Simulation summary

Formula; System; Theory; Remark; Result
clean ruthenium (0001) surface; reaction RuO4 → RuO3* + O*, supercell area of 1.01 nm²; optB88-vdW//r²SCAN+rVV10; "not checked against measurements; its electronic state is in doubt; other bonds change too; the path was followed in a higher electronic state"; annealed-surface reaction energy, separated reactants to adsorbed products -4.86 eV
O-transfer step from adsorbed CO₂ to the Mo(111) surface, CO₂* → CO* + O*; -; RPBE//rev-vdW-DF2; not checked against measurements; ΔE of reaction with adsorbates at infinite separation -0.25 eV